DFT results

DD-RSH-CAM run on ceria (CeO2) (Fm-3m), interstitial Co (remark: a lower state may be missing; less sure for a partly filled d or f shell; r2SCAN misplaces the host's 4f levels; this method missed its lab check) finished: transition level above valence band (+4/+2) = 0.89 eV, transition level below conduction band (+4/+2) = 4.25 eV, transition level above valence band (+2/+1) = 4.31 eV, transition level below conduction band (+2/+1) = 0.83 eV
DD-RSH-CAM run on baddeleyite-type HfO2, point defect Re_Hf (remark: spin-orbit coupling matters here, and is left out; less sure for a partly filled d or f shell; an unsure finite-size correction) finished: transition level above valence band (-4/-5) = 6.02 eV, transition level below conduction band (-4/-5) = 0.82 eV
r2SCAN meta-GGA run on diamond cubic Si, (Zn_Si + Ge_Si) complex, spin magnetic moments of 1 and 0 μB in charge states -1 and -2, respectively (remark: this method missed its lab check) finished: transition level above valence band (-1/-2) = 0.48 eV, transition level below conduction band (-1/-2) = 0.29 eV
HSE06 hybrid DFT run on cubic Y2O3 (Ia-3), Ca on Y's site, on the Y site with 6 O neighbours at a mean 2.28 Å, net spin 2 μB at charge +1 and 1 μB at charge 0 (remark: the same atoms are lower as another defect; the host itself traps this carrier about as well) finished: transition level above valence band (+1/0) = 0.38 eV, transition level below conduction band (+1/0) = 5.28 eV
HSE06 hybrid DFT run on 2H-AlN, (Y_Al + Sc_Al) complex, ground-state configuration in each charge state (remark: the pair may not be bound; not checked against measurements) finished: transition level above valence band (+1/0) = 0.10 eV, pressure coefficient of the transition level's height above the valence band (+1/0) = 1 meV/GPa, pressure coefficient of the transition level's depth below the conduction band (+1/0) = 42 meV/GPa
r²SCAN with HSE06 band edges run on ScAl7N8 (Cm), Ag on Al's site, an ordered alloy, on the 2a site with 4 N neighbours at a mean 1.91 Å (remark: less sure for a partly filled d or f shell; may be too deep; the carriers may be the host's own; a charge may not be stable; the host's gap may be too narrow) finished: transition level above valence band (+2/+1) = 0.36 eV, transition level below conduction band (+2/+1) = 4.98 eV
HSE06 hybrid DFT run on tetragonal PbTiO3 (P4mm, #99), point defect Cl_i (remark: a lower state may be missing; the guest may have taken a host atom's site; a charge may not be stable; the host's gap is unsure; this method missed its lab check) finished: transition level above valence band (+3/+1) = 0.05 eV, transition level below conduction band (+3/+1) = 3.07 eV
HSE06 hybrid DFT run on HfZrO4 (P-1, #2), point defect Pd_i, ordered phase of the alloy (remark: a lower state may be missing; less sure for a partly filled d or f shell; a charge may not be stable; the host's gap may be too narrow; this method missed its lab check) finished: transition level above valence band (+3/+2) = 0.26 eV, transition level below conduction band (+3/+2) = 5.18 eV, transition level above valence band (+2/+1) = 3.02 eV, transition level below conduction band (+2/+1) = 2.43 eV, transition level above valence band (+1/0) = 3.13 eV, transition level below conduction band (+1/0) = 2.32 eV
r2SCAN meta-GGA run on zinc-blende GaAs (F-43m, #216), (Te_As + Ga_As) complex, ground-state configuration in each charge state finished: transition level above valence band (0/-1) = 0.35 eV, pressure coefficient of the transition level's height above the valence band (0/-1) = 3 meV/GPa, pressure coefficient of the transition level's depth below the conduction band (0/-1) = 107 meV/GPa
HSE06 hybrid DFT run on CdI2-type HfS2, point defect Ru_i (remark: a lower state may be missing; less sure for a partly filled d or f shell; a charge may not be stable; this method missed its lab check) finished: transition level above valence band (0/-1) = 1.76 eV, transition level below conduction band (0/-1) = 0.10 eV
DD-r²SCAN run on cubic BAs (F-43m, #216), (As_B + As_B) complex, ground-state configuration in each charge state (remark: not checked against measurements) finished: transition level above valence band (+1/0) = 1.01 eV, pressure coefficient of the transition level's height above the valence band (+1/0) = -2 meV/GPa, pressure coefficient of the transition level's depth below the conduction band (+1/0) = -5 meV/GPa
HSE06 hybrid DFT run on substitutional nitrogen impurity (N_O) in an amorphous oxide of Ga and Zn in the atomic ratio 1:2, 4-fold O site, pre-defect distances 1.89/1.95 Å to Ga and 2.09/2.15 Å to Zn (remark: a learned potential made the glass; not checked against measurements, and a related check on crystals missed; one site in one model; may include the glass's own relaxation) finished: transition level above valence band (+1/-1) = 1.88 eV
r²SCAN+rVV10 with HSE06 band edges + a hydrogenic model with r²SCAN's band mass run on Ge4Se3S (P-1), P on Se's site, an ordered alloy, on the 2i site with 3 Ge neighbours at a mean 2.56 Å (remark: this method missed its lab check) finished: transition level above valence band (0/-1) = 0.04 eV, transition level below conduction band (0/-1) = 1.41 eV
HSE06 hybrid DFT run on hafnon (HfSiO4), point defect Ir_Si (remark: spin-orbit coupling matters here, and is left out; less sure for a partly filled d or f shell; an unsure finite-size correction; the host's gap may be too narrow) finished: transition level above valence band (-4/-5) = 5.88 eV, transition level below conduction band (-4/-5) = 1.37 eV
HSE06 hybrid DFT run on rhombohedral LaAlO3 (R-3c), Pt on La's site (remark: spin-orbit coupling matters here, and is left out; less sure for a partly filled d or f shell; r2SCAN misplaces the host's 4f levels; the host's gap may be too narrow) finished: transition level above valence band (-1/-2) = 3.34 eV, transition level below conduction band (-1/-2) = 2.14 eV, transition level above valence band (-2/-3) = 4.25 eV, transition level below conduction band (-2/-3) = 1.23 eV
DD-r²SCAN run on C (Fd-3m, #227), (Mg_C + Al_C) complex, ground-state configuration in each charge state finished: transition level above valence band (+1/0) = 1.00 eV, pressure coefficient of the transition level's height above the valence band (+1/0) = -3 meV/GPa, pressure coefficient of the transition level's depth below the conduction band (+1/0) = 8 meV/GPa
dielectric-dependent range-separated hybrid r²SCAN run on substitutional Sn on the W site with an adjacent H adatom in freestanding single-layer 2H-WSe2 (remark: the same atoms are lower as another defect; such values missed their lab check) finished: transition level above valence band (+1/0) = 0.57 eV, transition level below conduction band (+1/0) = 2.01 eV, transition level relative to the vacuum level (+1/0) = -5.20 eV, transition level above valence band (0/-1) = 1.34 eV, transition level below conduction band (0/-1) = 1.24 eV, transition level relative to the vacuum level (0/-1) = -4.43 eV
HSE06 hybrid DFT run on cubic Sc2O3, (Mg_Sc + F_O) complex, ground-state configuration in each charge state (remark: the pair may not be bound; not checked against measurements) finished: transition level above valence band (0/-2) = 5.61 eV, pressure coefficient of the transition level's height above the valence band (0/-2) = 18 meV/GPa, pressure coefficient of the transition level's depth below the conduction band (0/-2) = -10 meV/GPa
r²SCAN with HSE06 band edges run on MgZnO2 (Pmc21), interstitial Pt, an ordered alloy (remark: a lower state may be missing; spin-orbit coupling matters here, and is left out; less sure for a partly filled d or f shell; the host's gap may be too narrow) finished: transition level above valence band (+2/+1) = 1.37 eV, transition level below conduction band (+2/+1) = 2.50 eV, transition level above valence band (+1/0) = 1.97 eV, transition level below conduction band (+1/0) = 1.90 eV
DD-RSH-CAM run on MgZnSe2 (P-4m2, #115), point defect Cr_i, ordered phase of the alloy (remark: a lower state may be missing; less sure for a partly filled d or f shell; this method missed its lab check) finished: transition level above valence band (+2/+1) = 1.61 eV, transition level below conduction band (+2/+1) = 2.14 eV
PBEsol on r²SCAN geometries run on an extra Ir atom in amorphous TiO2, mean over cells' lowest sites (remark: not checked against measurements; a learned potential made the glass) finished: transition level above valence band (+3/+1) = 1.80 eV
HISS run on 3C-SiC (F-43m, #216), point defect Co_Si, total spin moment of 1 μB in the 0 charge state and 2 μB in the -1 charge state, with a metastable structure in the -1 charge state (remark: this method missed its lab check) finished: transition level above valence band (0/-1) = 1.48 eV, transition level below conduction band (0/-1) = 1.27 eV
HISS run on corundum (Al2O3), point defect Cu_i, spin magnetic moments of 2 and 1 μB in charge states +3 and +2, respectively (remark: this method missed its lab check) finished: transition level above valence band (+3/+2) = 1.11 eV, transition level below conduction band (+3/+2) = 8.33 eV
r²SCAN with HSE06 band edges run on Ga3AlP4 (P-43m, #215), point defect As_Al, ordered phase of the alloy finished: transition level above valence band (+2/+1) = 0.82 eV, transition level below conduction band (+2/+1) = 1.47 eV, transition level above valence band (+1/0) = 1.31 eV, transition level below conduction band (+1/0) = 0.98 eV
HSE06 hybrid DFT run on zinc-blende GaP, point defect Rh_Ga, spin magnetic moments of 1 and 0 μB in charge states +1 and 0, respectively (remark: the spin is unsure) finished: transition level above valence band (+1/0) = 0.49 eV, transition level below conduction band (+1/0) = 1.77 eV
DD-RSH-CAM run on monoclinic As2Se3 (P21/c, #14), point defect Ir_As, 4e Wyckoff site, 3 Se neighbours, mean distance 2.43 Å (remark: a lower state may be missing; spin-orbit coupling matters here, and is left out; less sure for a partly filled d or f shell) finished: transition level above valence band (0/-2) = 1.58 eV, transition level below conduction band (0/-2) = 0.57 eV
r2SCAN meta-GGA run on isolated Ir atom dissolved in a-SiOC (9% C, no H), lowest-energy site per supercell, averaged over supercells (remark: not checked against measurements; the glass is a bond-switching model) finished: transition level above valence band (+3/+2) = 0.08 eV, transition level above valence band (+2/+1) = 0.56 eV, transition level above valence band (+1/0) = 2.55 eV, transition level above valence band (0/-1) = 2.83 eV
r²SCAN with HSE06 band edges run on ZrSiO4 (I41/amd, #141), point defect Ni_i (remark: a lower state may be missing; less sure for a partly filled d or f shell; the host's gap may be too narrow) finished: transition level above valence band (+2/+1) = 3.34 eV, transition level below conduction band (+2/+1) = 3.11 eV, transition level above valence band (+1/0) = 4.51 eV, transition level below conduction band (+1/0) = 1.94 eV
r2SCAN meta-GGA run on cubic BN, point defect V_B, spin magnetic moments of 2 and 1 μB in charge states -1 and -2, respectively (remark: this method missed its lab check) finished: transition level above valence band (-1/-2) = 2.36 eV, transition level below conduction band (-1/-2) = 2.64 eV
HSE06 hybrid DFT run on alpha-CaF2, (V_F + Na_Ca) complex, ground-state configuration in each charge state (remark: not checked against measurements) finished: transition level above valence band (+1/0) = 0.74 eV, pressure coefficient of the transition level's height above the valence band (+1/0) = -11 meV/GPa, pressure coefficient of the transition level's depth below the conduction band (+1/0) = 87 meV/GPa
DD-RSH-CAM run on GaAlSb2 (P-4m2), Bi on Al's site, an ordered alloy (remark: spin-orbit coupling matters here, and is left out; a charge may not be stable) finished: transition level above valence band (+2/+1) = 0.19 eV, transition level below conduction band (+2/+1) = 0.97 eV
HSE06 hybrid DFT run on InAl3As4 (P-43m, #215), point defect Fe_i, ordered phase of the alloy (remark: a lower state may be missing; less sure for a partly filled d or f shell; this method missed its lab check) finished: transition level above valence band (+2/+1) = 0.68 eV, transition level below conduction band (+2/+1) = 1.47 eV, transition level above valence band (+1/0) = 1.80 eV, transition level below conduction band (+1/0) = 0.35 eV